DFT results

Formula, Symmetry, Case, Theory, Orientationally averaged κph at T = 300 K from the BTE with MLIP force constants [W/(m·K)], "Largest principal value of the lattice thermal conductivity tensor at 300 K (machine learning interatomic potential, phonon BTE) [W/(m·K)]", "κL along the lowest-κ direction at 300 K (MLIP, BTE) [W/(m·K)]", "κph anisotropy ratio (max/min, 300 K, MLFF + BTE)", "Average isotopically pure lattice thermal conductivity at 300 K (BTE, machine-learning potential) [W/(m·K)]", "Mean relative phonon linewidth at 300 K (BTE, machine-learning potential) [%]", measured
PbCu2O2, C2/c, temperature: 300, "Boltzmann equation in PET-MAD, on a structure that the potential relaxed and DFT didn't", 3.06, 3.67, 2.60, 1.41, 3.08, 2.03, -
cubic BAs, -, temperature: 300, "Boltzmann equation in PET-MAD, on a structure that the potential relaxed and DFT didn't", 1215.16, 1215.16, 1215.16, 1.00, 1384.24, 0.03, "thermal conductivity 1300 W/(m K) (zincblende, single crystal, 298 K, nearly defect-free)"
HgHfV₂O₈, P2₁/c, temperature: 300, "Boltzmann equation in PET-MAD, on a structure that the potential relaxed and DFT didn't", 2.22, 2.47, 1.98, 1.25, 2.23, 2.76, -
NiAu₂O₄, R-3m, "temperature: 300, grain: 50", "Boltzmann equation in PET-OMat, on a structure that the potential relaxed and DFT didn't", 3.53, 4.36, 1.89, 2.31, 3.55, 2.46, -
NaCaBi, P63/mmc, temperature: 300, "Boltzmann equation in PET-MAD, on a structure that the potential relaxed and DFT didn't", 1.16, 1.56, 0.96, 1.62, 1.16, 5.10, -
BeSi₂O₅, Aem2, temperature: 300, "Boltzmann equation in PET-MAD, on a structure that the potential relaxed and DFT didn't", 10.33, 11.98, 7.76, 1.54, 10.36, 1.54, -
MgHg₃Te₄, P-43m, temperature: 300, "Boltzmann equation in PET-MAD, on a structure that the potential relaxed and DFT didn't", 0.95, 0.95, 0.95, 1.00, 0.96, 6.59, -
Si₃₁C₃₃, P-43m, temperature: 300, "Boltzmann equation in PET-MAD, on a structure that the potential relaxed and DFT didn't", 262.92, 262.92, 262.92, 1.00, 280.36, 0.17, -
ThBiH, P-6m2, temperature: 300, "Boltzmann equation in PET-MAD, on a structure that the potential relaxed and DFT didn't", 8.24, 11.94, 6.39, 1.87, 8.25, 1.69, -
Lu₁₃Y₆N₁₉, R-3, "temperature: 300, grain: 50", "Boltzmann equation in PET-MAD, on a structure that the potential relaxed and DFT didn't", 11.02, 11.30, 10.88, 1.04, 11.02, 1.20, -
ZnGeN₂, I-42d, temperature: 300, "Boltzmann equation in PET-MAD, on a structure that the potential relaxed and DFT didn't", 64.11, 67.49, 62.42, 1.08, 70.70, 0.61, -
CaBiTe₄, P-3m1, temperature: 300, "Boltzmann equation in PET-MAD, on a structure that the potential relaxed and DFT didn't", 1.34, 1.84, 0.35, 5.27, 1.36, 3.44, -
Cs2BiSb, P212121, temperature: 300, "Boltzmann equation in PET-MAD, on a structure that the potential relaxed and DFT didn't", 0.20, 0.29, 0.15, 1.98, 0.20, 5.53, -
TlAlSb2, I-42d, temperature: 300, "Boltzmann equation in PET-MAD, on a structure that the potential relaxed and DFT didn't", 4.32, 4.54, 3.88, 1.17, 4.34, 0.80, -
ZnAl₄P₄S, R3m, "temperature: 300, grain: 20", "Boltzmann equation in PET-MAD, on a structure that the potential relaxed and DFT didn't", 28.07, 34.87, 14.49, 2.41, 28.46, 0.59, -
Li₄BaYAgCdSb₄, P3m1, temperature: 300, "Boltzmann equation in PET-MAD, on a structure that the potential relaxed and DFT didn't", 0.98, 1.09, 0.75, 1.47, 0.98, 6.83, -